Simulation summary

At the strained cells' stresses (r2SCAN) level, Mg2Cd3TeS4 (No. 119) shows a longitudinal (P-wave) modulus fed into AMSET of 77 GPa.
According to strained cells' stresses (r2SCAN+rVV10), chalcopyrite copper gallium telluride (temperature: 300, bands: hse06, carriers: electrons, doping: 19) has a longitudinal (P-wave) modulus fed into AMSET of 96 GPa.
According to strained cells' stresses (r2SCAN), SrP (No. 189) has a longitudinal (P-wave) modulus fed into AMSET of 87 GPa.
At the strained cells' stresses (r2SCAN) level, Tl2Ag2SnTe4 (Fmm2) shows a longitudinal (P-wave) modulus fed into AMSET of 42 GPa.
At the strained cells' stresses (r2SCAN) level, kyawthuite (bismuth antimonate) shows a longitudinal (P-wave) modulus fed into AMSET of 185 GPa.
According to strained cells' stresses (r2SCAN+rVV10), ZnBeTe2 (P-4m2) (temperature: 900, carriers: electrons, doping: 19) has a longitudinal (P-wave) modulus fed into AMSET of 99 GPa.
At the strained cells' stresses (r2SCAN+rVV10) level, AgCd2InS4 (Cm) shows a longitudinal (P-wave) modulus fed into AMSET of 78 GPa.
At the strained cells' stresses (r2SCAN+rVV10) level, SbAs3Te6 (No. 11) shows a longitudinal (P-wave) modulus fed into AMSET of 36 GPa.
According to strained cells' stresses (r2SCAN+rVV10), Ce3Pt3Sb4 (No. 220) has a longitudinal (P-wave) modulus fed into AMSET of 177 GPa.
According to strained cells' stresses (r2SCAN), arsenopyrite-type FeAsTe has a longitudinal (P-wave) modulus fed into AMSET of 250 GPa.
According to strained cells' stresses (r2SCAN+rVV10), Sr-åkermanite (strontium magnesium disilicate) (No. 113) has a longitudinal (P-wave) modulus fed into AMSET of 164 GPa.
At the strained cells' stresses (r2SCAN) level, CuAlTeSe (Cc) shows a longitudinal (P-wave) modulus fed into AMSET of 102 GPa.
At the strained cells' stresses (r2SCAN) level, O3-NaScO2 (R-3m) (temperature: 300, bands: hse06, carriers: electrons, doping: 19) shows a longitudinal (P-wave) modulus fed into AMSET of 224 GPa.
According to strained cells' stresses (r2SCAN+rVV10), lithium iodide (No. 186) has a longitudinal (P-wave) modulus fed into AMSET of 24 GPa.
At the strained cells' stresses (r2SCAN) level, SrIn2P2 (No. 194) shows a longitudinal (P-wave) modulus fed into AMSET of 104 GPa.
At the strained cells' stresses (r2SCAN+rVV10) level, BeGeAs2 (I-42d) shows a longitudinal (P-wave) modulus fed into AMSET of 157 GPa.